Computed values

Within PBE, a neutral Mo-on-Se antisite (site 2 of 4) in WMo3S4Se4 (Pm) (24-atom cell) is found to have a net spin magnetization integrated over the cell of 2 μ_B and a maximum local spin moment of 2.104 μ_B.

Within PBE, a hafnium-on-yttrium substitution (site 1 of 2) in Al1 Ga1 O6 Y2 (R3, #146) (1 in 8) is found to have a net spin magnetization integrated over the cell of 1 μ_B and a maximum local spin moment of 0.397 μ_B.

Within PBEsol, an iron-on-molybdenum substitution (site 1 of 3) in ordered MoS1.5Se0.5 (P-6m2, #187) (1 in 12) is found to have a net spin magnetization integrated over the cell of 0.000 μ_B and a maximum local spin moment of 0.000 μ_B.

Within rev-vdW-DF2, an indium-on-tin substitution (site 2 of 2) in O3 Pb1 Sn2 (P4/nmm, #129) (1 in 8) (remark: doubtful) is found to have a net spin magnetization integrated over the cell of 0.304 μ_B and a maximum local spin moment of 0.062 μ_B.

A bismuth-on-tellurium substitution (site 2 of 2) in In4 S1 Se1 Te2 (P3m1, #156) (under -3% of biaxial strain in the (0001) plane, 12.5% Bi) was studied in PBE+D3(BJ) (remark: doubtful: the moment doesn't fit the electron count, so bands are partly filled on this k-mesh), where its net spin magnetization integrated over the cell equals 0.662 μ_B and its maximum local spin moment equals 0.150 μ_B.

Within mBJ, an oxygen-on-nitrogen substitution in F1 Li4 N1 (I41/a, #88) (1 in 8) (remark: doubtful: the moment doesn't fit the electron count, so bands are partly filled on this k-mesh) is found to have a net spin magnetization integrated over the cell of 0.778 μ_B and a maximum local spin moment of 0.022 μ_B.

Within PBE, a neutral vacancy on the arsenic sublattice in Al3 As1 P2 (P3m1, #156) (24-atom cell) (remark: doubtful: the moment doesn't fit the electron count, so bands are partly filled on this k-mesh) is found to have a net spin magnetization integrated over the cell of 0.778 μ_B and a maximum local spin moment of 0.038 μ_B.

Within PBE+D3, an arsenic-on-sulfur substitution (site 2 of 3) in α-Al2S3 (P61, #169) (1 in 18) is found to have a net spin magnetization integrated over the cell of 1 μ_B and a maximum local spin moment of 0.267 μ_B.

An arsenic-on-sulfur substitution (site 3 of 7) in ordered SnS1.75Se0.25 (Cm, #8) (7.14% As) was studied in optB88-vdW, where its net spin magnetization integrated over the cell equals 1 μ_B and its maximum local spin moment equals 0.419 μ_B.

Neutral potassium on the magnesium site in K6 Mg1 O4 (P63mc, #186) (44-atom cell) was studied in PBEsol, where its net spin magnetization integrated over the cell equals 0.963 μ_B and its maximum local spin moment equals 0.205 μ_B.

Within LDA, Fe substituting for Ga in GaAlPAs (R3m) (1 in 7) (remark: doubtful: the moment doesn't fit the electron count, so bands are partly filled on this k-mesh) is found to have a net spin magnetization integrated over the cell of 4.29 μ_B and a maximum local spin moment of 2.975 μ_B.

An arsenic-on-sulfur substitution in tetragonal PdS (1 in 16) was studied in PBEsol (remark: doubtful: the moment doesn't fit the electron count, so bands are partly filled on this k-mesh), where its net spin magnetization integrated over the cell equals 0.523 μ_B and its maximum local spin moment equals 0.057 μ_B.

Within LDA, a neutral Ga vacancy (site 2 of 3) in InGa3N4 (P3m1) (32-atom cell) (remark: doubtful: the moment doesn't fit the electron count, so bands are partly filled on this k-mesh) is found to have a net spin magnetization integrated over the cell of 2.151 μ_B and a maximum local spin moment of 0.403 μ_B.

A zinc-on-aluminum substitution in Al1 Ga5 P6 (P3m1, #156) (1 in 4) was studied in PBE (remark: doubtful), where its net spin magnetization integrated over the cell equals 0.306 μ_B and its maximum local spin moment equals 0.024 μ_B.

Within PBE, Bi substituting for Ge (site 2 of 2) in Ge5SiN8 (I-4) (1 in 10) (remark: doubtful: the moment doesn't fit the electron count, so bands are partly filled on this k-mesh) is found to have a net spin magnetization integrated over the cell of 0.778 μ_B and a maximum local spin moment of 0.101 μ_B.

Within HSE06, a neutral vacancy on the zinc sublattice in ordered Mg0.5Zn0.5O (R-3m, #166) (under -3% of biaxial strain in the (0001) plane ({111} on the underlying cubic axes), 28-atom cell) (remark: doubtful) is found to have a net spin magnetization integrated over the cell of 1.994 μ_B.